CuZnCdScS4 (I-4) | DFT (PBEsol) | ΔE_mix vs. I-42m CuZn2ScS4 and I-42m CuCd2ScS4 -0.101 meV atom⁻¹ | ω_max(Γ) of the simulation cell 355.0 1/cm